crystal & system & functional & remark & shortest Sn-Ru distance from the solute [Å] & shortest Sn-Ta distance from the solute [Å] & Bader charge of the Sn solute [e] & Voronoi volume of the Sn solute [Å³] \\
\hline
Sn solute at the Ru(0001)∥bcc-Ta(110) CSL interface & most stable site, one solute atom per 0.76 nm², matched at 6:5 surface cells, rotated by 19.5°, Ta strained by 0.2% and -1.8% & r2SCAN & an idealized interface, with no sites tried inside the Ta & 2.69 & 2.82 & 0.25 & 15.5 \\